Simulation summary

- Rh6Ga5Sn (Cmmm): r²SCAN density of states at the Fermi level with spin-orbit coupling 0.31 per eV per atom
- NaCu2H3S2O10 (C2/m): HSE size of the largest magnetic moment inside any copper atomic sphere 0.78 Bohr magnetons
- ZrTa2W (No. 123): r²SCAN ΔH_f 0.06 eV atom⁻¹
- Nb2F5 (Im-3m): HSE calculated bandgap 0.92 eV
- La4AgAu3 (No. 6): r²SCAN absorptive part of the interband relative permittivity at 0.5 eV 78, absorptive part of the interband relative permittivity at 0.75 eV 52, absorptive part of the interband relative permittivity at 1 eV 42, absorptive part of the interband relative permittivity at 1.25 eV 35, absorptive part of the interband relative permittivity at 1.5 eV 22, absorptive part of the interband relative permittivity at 2 eV 13
- BaAgCu2F8 (No. 82): r2SCAN+U mean Bader charge on silver atoms 1.08 e, mean Bader charge on barium atoms 1.76 e, mean Bader charge on copper atoms 1.43 e, mean Bader charge on fluorine atoms -0.71 e
- Cu3NiS4 (No. 121): r²SCAN ΔH_f -0.33 eV atom⁻¹
- spinel Ni3O4: r2SCAN+U mean Bader charge on nickel atoms 1.43 e, mean Bader charge on oxygen atoms -1.07 e
- La11Mg9Pd4 (No. 65): r²SCAN volume 28.9 A^3/atom
- Zr2TaNbGe2 (No. 71): r²SCAN absorptive part of the interband relative permittivity at 0.5 eV 36, absorptive part of the interband relative permittivity at 0.75 eV 32, absorptive part of the interband relative permittivity at 1 eV 33, absorptive part of the interband relative permittivity at 1.25 eV 30, absorptive part of the interband relative permittivity at 1.5 eV 26, absorptive part of the interband relative permittivity at 2 eV 23
- Sc8SiTe4Se3 (R-3m): r²SCAN absorptive part of the interband relative permittivity at 3 eV 5.6, absorptive part of the interband relative permittivity at 5 eV 8.1
- Y3IrAl3Sn2 (No. 189): r²SCAN Y 4d electron count per atom (filled states) 2.2, DOS-weighted average of E − E_F over occupied Y 4d states -2.64 eV, Ir 5d electron count per atom (filled states) 8.1, DOS-weighted average of E − E_F over occupied Ir 5d states -3.20 eV, Al 3p electron count per atom (filled states) 2.2, DOS-weighted average of E − E_F over occupied Al 3p states -3.67 eV
- ZnGa2VO6 (No. 15): r2SCAN+U mean Bader charge on zinc atoms 1.36 e, mean Bader charge on gallium atoms 1.98 e, mean Bader charge on vanadium atoms 2.19 e, mean Bader charge on oxygen atoms -1.25 e
- Na4CaP6O18 (No. 15): r²SCAN mean Bader atomic volume of sodium 9.0 Å3, mean Bader atomic volume of calcium 12.1 Å3, mean Bader atomic volume of phosphorus 2.9 Å3, mean Bader atomic volume of oxygen 16.8 Å3
- ErRuGe (No. 62): r²SCAN intensity reflection coefficient at 450 nm 45 %, intensity reflection coefficient at 550 nm 47 %, intensity reflection coefficient at 633 nm 49 %, intensity reflection coefficient at 650 nm 50 %
- Y2Pt4AlSn3 (No. 115): r²SCAN volume 20.9 A^3/atom